Computed values

crystal, system, theory, remark, decimal logarithm of the gas-phase pressure in bar at 25 °C, decimal logarithm of the gas-phase pressure in bar at 100 °C, decimal logarithm of the gas-phase pressure in bar at 400 °C
additional He atom in a-Ti37Al27C36, "mean over cells, most stable site half filled in equilibrium with ideal He gas", PBEsol on rescaled r2SCAN geometries, "not checked against measurements; a site's energy may be too low, if the glass itself settled; a cell of the glass isn't fully settled; a most stable site has a host atom moved to another place, and a lower one may have been missed; a learned potential made the glass", 29.9, 25.1, 16.6
additional Ar atom in a-Ru50Ta50, "mean over cells, most stable site half filled in equilibrium with ideal Ar gas", r2SCAN, "not checked against measurements; a site's energy may be too low, if the glass itself settled; a most stable site has a host atom moved to another place, and a lower one may have been missed; a learned potential made the glass", 113.7, 92.2, 54.0